Computed values

HSE06 on r2SCAN geometries predicts that a Zn atom (neighbours O at 2.00, 2.00, 2.02, 2.13 and 2.23 Å; nearest metal Ga at 2.99 Å; 4.88 Å from the defect) at an O vacancy holding one H (charge 0; as H on metal; the missing O was bonded to 1 Ga and 2 Zn; nearest metals Zn at 1.7 Å, Ga at 1.9 Å, Zn at 2.3 Å, Zn at 3.2 Å and Zn at 3.4 Å) in a-Ga-Zn-O (cation ratio Ga:Zn = 1:2) (remark: not checked against measurements; a learned potential made the glass; it may ionize in a larger cell; the isotropic part lacks core polarization; this form is never the stable one in HSE06) has a ⁶⁷Zn isotropic hyperfine parameter A<sub>iso</sub> of 15.6 MHz, a ⁶⁷Zn hyperfine principal value (smallest in magnitude) of 14.8 MHz, an intermediate-magnitude principal value of the ⁶⁷Zn hyperfine tensor of 15.0 MHz and a principal value of A(⁶⁷Zn) with the largest magnitude of 17.0 MHz.

DFT-r2SCAN gives a Zn atom (neighbours O at 1.93, 1.95, 1.96 and 2.04 Å; nearest metal Zn at 2.82 Å; 4.26 Å from the defect) at an O vacancy (charge +1; the missing O was bonded to 4 Zn; nearest metals Zn at 1.8 Å, Zn at 2.1 Å, Zn at 3.1 Å, Zn at 3.2 Å and In at 3.4 Å) in non-crystalline In–Ga–Zn oxide with [In]:[Ga]:[Zn] = 1:1:4 (remark: not checked against measurements; a learned potential made the glass; it may ionize in a larger cell; the isotropic part lacks core polarization; this form is never the stable one in HSE06) a ⁶⁷Zn isotropic hyperfine parameter A<sub>iso</sub> of 8.6 MHz, a ⁶⁷Zn hyperfine principal value (smallest in magnitude) of 8.1 MHz, an intermediate-magnitude principal value of the ⁶⁷Zn hyperfine tensor of 8.6 MHz and a principal value of A(⁶⁷Zn) with the largest magnitude of 9.2 MHz.

LAK on r2SCAN geometries predicts that a Zn atom (neighbours O at 1.92, 1.99 and 2.03 Å; H at 1.71 Å; nearest metal Zn at 2.93 Å; 1.71 Å from the defect) at an O vacancy holding one H (charge 0; as H on metal; the missing O was bonded to 5 Zn; nearest metals Zn at 2.0 Å, Zn at 2.2 Å, Zn at 2.2 Å, Zn at 2.4 Å and Zn at 2.5 Å) in a-Ga-Zn-O (cation ratio Ga:Zn = 1:5) (remark: not checked against measurements; a learned potential made the glass; it may ionize in a larger cell; the isotropic part lacks core polarization; this form is never the stable one in HSE06) has a ⁶⁷Zn isotropic hyperfine parameter A<sub>iso</sub> of 14.5 MHz, a ⁶⁷Zn hyperfine principal value (smallest in magnitude) of 13.1 MHz, an intermediate-magnitude principal value of the ⁶⁷Zn hyperfine tensor of 13.2 MHz and a principal value of A(⁶⁷Zn) with the largest magnitude of 17.1 MHz.

LAK on r2SCAN geometries predicts that a Zn atom (neighbours O at 1.97, 2.02, 2.03 and 2.03 Å; nearest metal Zn at 2.69 Å; 2.05 Å from the defect) at an O vacancy holding one H (charge 0; as H on metal; the missing O was bonded to 4 Zn; nearest metals Zn at 1.9 Å, Zn at 2.1 Å, Zn at 2.1 Å, Zn at 2.7 Å and Zn at 3.3 Å) in amorphous In-Zn oxide (In:Zn = 1:3) (remark: not checked against measurements; a learned potential made the glass; the structure isn't a minimum in HSE06; it may ionize in a larger cell; the isotropic part lacks core polarization; this form is never the stable one in HSE06) has a ⁶⁷Zn isotropic hyperfine parameter A<sub>iso</sub> of 18.4 MHz, a ⁶⁷Zn hyperfine principal value (smallest in magnitude) of 17.7 MHz, an intermediate-magnitude principal value of the ⁶⁷Zn hyperfine tensor of 17.9 MHz and a principal value of A(⁶⁷Zn) with the largest magnitude of 19.7 MHz.

LAK on r2SCAN geometries gives a Zn atom (neighbours O at 1.91, 2.01 and 2.06 Å; H at 1.63 Å; nearest metal Zn at 2.78 Å; 1.63 Å from the defect) at an O vacancy holding one H (charge 0; as H on metal; the missing O was bonded to 1 In and 2 Zn; nearest metals Zn at 1.7 Å, Zn at 2.0 Å, In at 2.3 Å, Zn at 3.0 Å and Zn at 3.1 Å) in amorphous In-Ga-Zn oxide (In:Ga:Zn = 1:1:2) (remark: not checked against measurements; a learned potential made the glass; the isotropic part lacks core polarization; this form is never the stable one in HSE06) a ⁶⁷Zn isotropic hyperfine parameter A<sub>iso</sub> of 15.6 MHz, a ⁶⁷Zn hyperfine principal value (smallest in magnitude) of 14.5 MHz, an intermediate-magnitude principal value of the ⁶⁷Zn hyperfine tensor of 14.6 MHz and a principal value of A(⁶⁷Zn) with the largest magnitude of 17.6 MHz.

HSE06 on r2SCAN geometries gives a Zn atom (neighbours O at 1.91, 1.97, 1.98 and 2.02 Å; nearest metal Zn at 2.98 Å; 3.57 Å from the defect) at an O vacancy holding one H (charge 0; as H on metal; the missing O was bonded to 2 Ga and 2 Zn; nearest metals Zn at 1.7 Å, Zn at 2.0 Å, Ga at 2.2 Å, Ga at 2.4 Å and Zn at 3.4 Å) in amorphous form of InGaZnO<sub>4</sub> (remark: not checked against measurements; a learned potential made the glass; the isotropic part lacks core polarization; this form is never the stable one in HSE06) a ⁶⁷Zn isotropic hyperfine parameter A<sub>iso</sub> of 11.8 MHz, a ⁶⁷Zn hyperfine principal value (smallest in magnitude) of 10.6 MHz, an intermediate-magnitude principal value of the ⁶⁷Zn hyperfine tensor of 11.1 MHz and a principal value of A(⁶⁷Zn) with the largest magnitude of 13.6 MHz.

DFT-r2SCAN gives a Zn atom (neighbours O at 1.93, 1.99 and 2.00 Å; H at 1.70 Å; nearest metal Zn at 2.80 Å; 1.7 Å from the defect) at an O vacancy holding one H (charge 0; as H on metal; the missing O was bonded to 1 Ga and 2 Zn; nearest metals Zn at 1.6 Å, Ga at 1.9 Å, Zn at 1.9 Å, Ga at 3.3 Å and Ga at 3.4 Å) in a-Ga-Zn-O (cation ratio Ga:Zn = 1:1) (remark: not checked against measurements; a learned potential made the glass; the isotropic part lacks core polarization; this form is never the stable one in HSE06) a ⁶⁷Zn isotropic hyperfine parameter A<sub>iso</sub> of 47.3 MHz, a ⁶⁷Zn hyperfine principal value (smallest in magnitude) of 43.9 MHz, an intermediate-magnitude principal value of the ⁶⁷Zn hyperfine tensor of 44.5 MHz and a principal value of A(⁶⁷Zn) with the largest magnitude of 53.4 MHz.

HSE06 on r2SCAN geometries gives a Zn atom (neighbours O at 1.88, 1.93 and 2.02 Å; nearest metal In at 2.79 Å; 2.87 Å from the defect) at an O vacancy holding one H (charge 0; as H on metal; the missing O was bonded to 2 In and 1 Zn; nearest metals Zn at 2.0 Å, In at 2.1 Å, In at 2.6 Å, Zn at 2.8 Å and Zn at 3.0 Å) in a-In-Zn-O (cation ratio In:Zn = 1:5) (remark: not checked against measurements; a learned potential made the glass; it may ionize in a larger cell; the isotropic part lacks core polarization; this form is never the stable one in HSE06) a ⁶⁷Zn isotropic hyperfine parameter A<sub>iso</sub> of 205 MHz, a ⁶⁷Zn hyperfine principal value (smallest in magnitude) of 193 MHz, an intermediate-magnitude principal value of the ⁶⁷Zn hyperfine tensor of 197 MHz and a principal value of A(⁶⁷Zn) with the largest magnitude of 227 MHz.

LAK on r2SCAN geometries gives a Zn atom (neighbours O at 1.88, 1.90 and 1.92 Å; nearest metal Ga at 2.69 Å; 3.62 Å from the defect) at an O vacancy holding one H (charge 0; as H on metal; the missing O was bonded to 3 Ga; nearest metals Ga at 2.2 Å, Ga at 2.3 Å, Ga at 2.4 Å, Ga at 2.7 Å and Zn at 3.0 Å) in a-Ga-Zn-O (cation ratio Ga:Zn = 2:1) (remark: not checked against measurements; a learned potential made the glass; the isotropic part lacks core polarization; this form is never the stable one in HSE06) a ⁶⁷Zn isotropic hyperfine parameter A<sub>iso</sub> of 23.9 MHz, a ⁶⁷Zn hyperfine principal value (smallest in magnitude) of 15.7 MHz, an intermediate-magnitude principal value of the ⁶⁷Zn hyperfine tensor of 18.6 MHz and a principal value of A(⁶⁷Zn) with the largest magnitude of 37.2 MHz.